Simulation summary

Compound & Symmetry & Case & Theory & Remark & Result \\
\hline
zinc blende GaAs & - & As–Se defect pair (As_Ga–Se_As), q = +1 & r2SCAN & - & atoms-in-molecules (AIM) charge of one arsenic atom 1.5 Å from the defect's center 0.18 e; Ga Bader charge (mean of 3 atoms, 3.1 Å from defect centre) 0.73 e; As Bader charge (mean of 3 atoms, 3.4 Å from defect centre) -0.50 e; Ga Bader charge (mean of 5 atoms, 4.3 Å from defect centre) 0.67 e; As Bader charge (mean of 3 atoms, 4.9 Å from defect centre) -0.65 e \\
Ge & Fd-3m & interstitial O at the 90° Shockley partial, Burgers vector 1/6⟨112⟩, line along ⟨110⟩, glide plane (111), core structure: glide set, with the single-period reconstruction, one defect per 16.1 Å of line & dielectric-dependent r²SCAN hybrid on r²SCAN geometries & the same calculation in r2SCAN missed its lab check in Si; an electronic state is unsure & dislocation binding energy of the defect with charge 0, positive if attractive 0.91 eV \\
bare W(110) & - & ordered monolayer of the carboxylic acid C12H25NO2 (R-COOH → RCOO* + ½ H2, R = 11-aminoundecyl) & rev-vdW-DF2 & not checked against measurements; a small difference, which magnifies errors; at one density or more, a carboxylate has bent over, and binds through its carbon too & grafting energy per additional molecule between grafting densities of 3.54 and 4.04 nm⁻² (negative = favourable) -2.3 eV; grafting energy per additional molecule between grafting densities of 4.04 and 4.72 nm⁻² (negative = favourable) -3.6 eV \\
reaction C6H6* → cyclo[CCHCHCHCHCH]* + H* on Si/Ti-terminated Ti5Si3(0001) & - & - & harmonic transition-state theory on RPBE//rev-vdW-DF2 & the program warned about an electronic state & log10(kf/s⁻¹) at 200 °C 2.6; log10(kf/s⁻¹) at 300 °C 4.4; log10(kf/s⁻¹) at 400 °C 5.7; log10 of the backward rate constant in site⁻¹ s⁻¹ at 300 °C and unit coverages -1.5; log₁₀ of the surface reaction probability per collision from the gas phase at 300 °C -9.1 \\